1. PdNi2Zn3 intermetallic, slab cut parallel to the (110) plane, around 8 angstroms thick, outermost nickel swapped out for manganese: HSE06 (remark: doubtful) density of states N(E) averaged over approximately E_F ± 0.2 eV 0.318 states/eV per atom
2. Mn2Au3Al intermetallic (P4mm): r2SCAN density of states N(E) averaged over approximately E_F ± 0.2 eV 0.273 states/eV per atom, near-E_F spin polarization -5.77 %, max. atomic spin moment m_s 4.279 μ_B
3. magnesium platinum palladium germanide Mg4PtPdGe2 (P-6m2): HSE06 density of states N(E) averaged over approximately E_F ± 0.2 eV 0.194 states/eV per atom
4. titanium ditelluride (TiTe2) (R-3m), free-standing 2D crystal, 1L: LDA density of states N(E) averaged over approximately E_F ± 0.2 eV 0.483 states/eV per atom
5. zirconium aluminum silicide Zr2AlSi2 (C2/c), (010)-oriented surface, 10.4 Å slab: HSE06 density of states N(E) averaged over approximately E_F ± 0.2 eV 0.345 states/eV per atom
6. Se (Cmcm), (100) surface, 12.4 Å film: HSEsol (remark: doubtful) density of states N(E) averaged over approximately E_F ± 0.2 eV 0.190 states/eV per atom
7. Ru3CuAl2 intermetallic (P-3m1), (10-10)-oriented surface, 3.6 Å slab: PBEsol density of states N(E) averaged over approximately E_F ± 0.2 eV 1.344 states/eV per atom
8. Ta2Nb2Mn intermetallic (I4/mmm), (101)-oriented surface, 12.4 Å slab: PBEsol density of states N(E) averaged over approximately E_F ± 0.2 eV 0.914 states/eV per atom
9. La5Se4S (I4/mmm), (100)-oriented surface, 8.5 Å slab: TASK (remark: doubtful) density of states N(E) averaged over approximately E_F ± 0.2 eV 0.483 states/eV per atom
10. chromium monoboride (CrB), slab cut parallel to the (100) plane, approximately 9 Å thick: PBEsol density of states N(E) averaged over approximately E_F ± 0.2 eV 0.800 states/eV per atom
11. Ta2MnRu intermetallic (P4/mmm), (110)-oriented surface, 6.5 Å slab: r2SCAN density of states N(E) averaged over approximately E_F ± 0.2 eV 0.742 states/eV per atom, near-E_F spin polarization -39.97 %, max. atomic spin moment m_s 1.485 μ_B
12. WPtNi (I4mm), (100) surface, 4.1 Å film: vdW-DF-cx density of states N(E) averaged over approximately E_F ± 0.2 eV 1.327 states/eV per atom